When the neutral point defect Sc_In in ScInAl6N8 [P3m1] (64 atoms per supercell, pure elements as reference) is calculated with HSE06 (remark: doubtful: it includes the strain energy of another functional's geometry), the defect formation enthalpy ΔHf is -4.21 eV.
When the neutral point defect Au_Mg (7-fold site) in Mg4NiAu2 [R-3m] (28 atoms per supercell, pure elements as reference) is calculated with PET-OMat-S (machine-learned potential), the defect formation enthalpy ΔHf is 0.52 eV.
When the neutral point defect V_S (4-fold site) in Bi2S3 [P-1] (30-atom supercell, S-rich conditions) is calculated with PET-OMat-S (machine-learned potential), the defect formation enthalpy ΔHf is 1.47 eV.
We ran r2SCAN on the neutral point defect V_Cl in PdFeCl4 [I-4] (24 atoms per supercell, pure elements as reference) (remark: doubtful) and found that its defect formation enthalpy ΔHf is 2.14 eV.
When the neutral point defect V_Mg (10-fold site) in Mg4Au2In [R-3m] (28 atoms per supercell, pure elements as reference) is calculated with PET-MAD-S 1.6 (machine-learned potential), the defect formation enthalpy ΔHf is 0.99 eV.
When the neutral point defect H_i in Y2GeCl2 [R-3m] (35 atoms per supercell, pure elements as reference) is calculated with r2SCAN+D3(BJ), the defect formation enthalpy ΔHf is 0.38 eV.
When the neutral point defect V_P (site 3 of 3) in Ga7P3Sb4 [Cm] (42 atoms per supercell, pure elements as reference) is calculated with AM05 (remark: doubtful: it includes the strain energy of another functional's geometry), the defect formation enthalpy ΔHf is 1.92 eV.
We ran PBEsol on the neutral point defect V_Sn (site 2 of 3) in Ca2RhIr3Sn4 [P-4m2] (30 atoms per supercell, pure elements as reference) and found that its defect formation enthalpy ΔHf is 2.63 eV.
When the neutral point defect Y_Al in YZn2Al2 [I4/mmm] (25 atoms per supercell, pure elements as reference) is calculated with LDA (remark: doubtful: it includes the strain energy of another functional's geometry), the defect formation enthalpy ΔHf is 1.58 eV.
We ran r2SCAN on the neutral point defect In_As (site 2 of 3) in In7As3Sb4 [Cm] (42 atoms per supercell, pure elements as reference) (remark: doubtful) and found that its defect formation enthalpy ΔHf is 1.84 eV.
When the neutral point defect Al_Na in NaAlSe2 [I-42d] (32 atoms per supercell, pure elements as reference) is calculated with r2SCAN, the defect formation enthalpy ΔHf is 3.40 eV.
We ran HSE06 on a neutral In-on-Cu antisite in TiPdCuIn [F-43m] (32-atom cell, from the pure elements) (remark: doubtful: it includes the strain energy of another functional's geometry) and found that its defect formation enthalpy ΔHf is 0.71 eV.